First-principles data

At the PET-OMat-S (machine-learned potential) level, Ga2AsBi (space group P-4m2) (in the unit cell of Ga2AsSb) shows a compression modulus of 59 GPa. At the HSE level, Ba2ZrTiO6 (space group P4/mmm) shows a calculated min. direct gap of 3.748 eV.